[PBEsol on HSE06 geometries] α-Al2O3, Ge_Al-Ca_Al pair, charge +1, spin 1/2, about C1 symmetry, nucleus: Al with 6 O at 1.80 to 2.18 Å, 2.18 Å from the atom with the most spin: ²⁷Al nuclear quadrupole coupling constant (NQCC) = -6.90 MHz, net spin within the atom's Voronoi cell = -0.002 electrons
[DD-PBE0 on HSE06 geometries] wurtzite AlN, V_N-Y_Al pair, charge -2, spin 1/2, about Cs symmetry, nucleus: Al with 4 N at 1.86 to 1.90 Å, 5.3 Å from the atom with the most spin, mean of 2 alike: ²⁷Al nuclear quadrupole coupling constant (NQCC) = -3.14 MHz, net spin within the atom's Voronoi cell = 0.012 electrons